First-principles data

r2SCAN+rVV10 on rev-vdW-DF2 geometries predicts that an ordered monolayer of the phosphonic acid C12H27O3P (R-PO(OH)2 → RPO3H* + ½ H2, R = dodecyl) on unmodified RuAl (110) surface (remark: not checked against measurements; r2SCAN+rVV10's magnetism here may be an artefact; a small difference, which magnifies errors) has an incremental reaction energy per added molecule (3.19 → 3.99 nm⁻², negative if exothermic) of -2.0 eV. PBEsol on r2SCAN geometries gives vacancy-assisted Be migration in Ni2Al3 (P-3m1) (on Al's site, paired with a vacancy of Al) (remark: the same calculation in r2SCAN missed its lab check; an upper bound) an activation energy of diffusion at a fixed vacancy concentration of 0.94 eV. PBEsol ΔSCF on r2SCAN+rVV10 geometries predicts that a surface Ti atom (bonded to 5 N, and to C of the adsorbate; 0.1 Å below the adsorbate-free surface's top heavy atom; one of 4 alike) beside reacted CF (split into C (on N and Ti) and F (on Ti)) on clean TiN(100) slab (coverage 0.86 per nm²) (remark: its lab check passed, but had no case like this; its calibration, in a metal, may not carry over; other products may be lower) has a BE(Ti 2p3/2) relative to the Fermi edge with single-line experimental calibration of 454.86 eV. RPBE//rev-vdW-DF2 predicts that MoF6 adsorbed on Mo(110) precovered with 10.7 CO per nm² (1.12 nm² cell) (remark: the same calculation in rev-vdW-DF2 missed its lab check on clean surfaces) has an adsorption energy E_ads (negative = bound) of 2.10 eV and a coverage-induced change in adsorption energy from the clean surface (positive if weaker) of 3.57 eV. HSE06 gives interstitial Na (Na_i) in paraguanajuatite (Bi2Se3) a d_NN(Na–Se) at q = +1 of 2.85 angstrom. r²SCAN gives an O-site vacancy neighboring a substitutional N impurity at the O site (V_O–N_O) in ZrSiO4 (I41/amd) (charge +3, atom: Zr with 6 O at 2.04 to 2.32 Å and 1 N at 2.38 Å, 2.4 Å from the defect) a QTAIM atomic charge of Zr in the ground state of 2.73 e and a Zr Bader charge variation ΔQ with respect to the perfect lattice of -0.02 e. HSE06 on r2SCAN geometries gives a Zn atom (neighbours O at 1.90, 1.96, 1.98 and 2.10 Å; nearest metal Ga at 2.89 Å; 2.66 Å from the defect) at an O vacancy (charge +2; the missing O was bonded to 2 Ga and 1 Zn; nearest metals Ga at 1.6 Å, Ga at 2.4 Å, Zn at 2.7 Å, Ga at 3.0 Å and Ga at 3.5 Å) in amorphous In-Ga-Zn oxide (In:Ga:Zn = 1:4:1) (remark: such values missed their lab check; a learned potential made the glass; includes a lasting rearrangement of the glass) a ⁶⁷Zn quadrupolar coupling constant C_Q of 30.1 MHz and a quadrupole asymmetry parameter η of 0.49. ωB97M-V/SMD//B3LYP-D4 predicts that the second reaction intermediate for cleaving the Si–N bond of Si(NH2)2(OH)–NHSiH3 (a cluster representing silicon nitride) with F⁻ in water (6 further explicit waters, etchant at 1 mol/L, associative path; at this point: adduct) has a Wiberg bond order between the central Si and the leaving N of 0.35, an intrinsic atomic orbital partial charge on the central silicon atom of 1.80 e, an intrinsic atomic orbital (IAO) charge of the departing nitrogen of -0.94 e and a bond order (Wiberg) of the new Si–F linkage of 0.51. DD-PBE0 on r2SCAN geometries predicts that an additional nickel atom in an amorphous Si-rich SiN:H matrix with 13 atomic percent hydrogen (charge -1, Fermi level at mid-gap, mean over cells' lowest sites) (remark: not checked against measurements; the glass is a bond-switching model; charge or spin leaves the guest in some cells) has an E_sol (ref. free Ni atom) of -1.95 eV. ωB97M-V/SMD//B3LYP-D4 predicts that the aqueous cleavage of the Si-C bond of SiF3-CH=CH2 (a cluster model of a low-k film, as made or after a plasma) by F⁻ (3 further explicit waters, etchant at 1 mol/L, associative path) (remark: this method missed its lab check; the change with temperature is unreliable) has a maximum Gibbs energy rise from the reactants or any minimum to a later transition state at 80 °C of 114.7 kJ/mol and a common logarithm of the transition-state theory (TST) rate per bond per second in 1 molar etchant at 80 °C of -4.1. rev-vdW-DF2 gives TiCpCl3 adsorbed on Al-terminated Al3Ti(110) precovered with 17.9 Ti per nm² (1.4 nm² cell) (remark: the surface itself rearranges; the program warned about an electronic state; the layer rearranges into a lower form than its reference; an adsorbed state may be short-lived; it may split as it lands) a ΔWF on adsorption of -0.07 eV and a highest-frequency harmonic mode of the adsorbate of 3151 cm^-1. r2SCAN+rVV10 gives the etch reaction PbF2(s) + C2H6(g) → PbF(C2H5)(g) + HF(g) of PbF2 in its bulk form (Fm-3m) a ΔE_overall per atom removed of 4.22 eV.